Crystal, Space group, Case, Theory, Remark, Result
polar orthorhombic (Pca21) Hf0.5Zr0.5O2 with Gd on 6.25% of the cation sites and compensating vacancies on 1.56% of the O sites, -, "(001) layer under equibiaxial strain of +1%, one Hf15Zr15Gd2O63 special quasi-random cell, domain-wall-free switching with interchange of spacer and polar sublayers", DFT-PBEsol, the same calculation in r2SCAN+rVV10 missed its lab check; real films switch at far lower fields, "intrinsic coercive field from max. dE/dP along the path, forward switching 17.7 MV/cm; ideal coercive field from the steepest point of the switching energy profile, backward 23.9 MV/cm"
vanadium disilicide (VSi2), P6222, "(11-20) facet, outer planes as cut: VSi2/V2Si2/Si2/VSi2 at depths of 0.0/1.1/1.2/2.3 Å", RPBE//rev-vdW-DF2, not checked against measurements, surface energy per unit area 2.01 J/m^2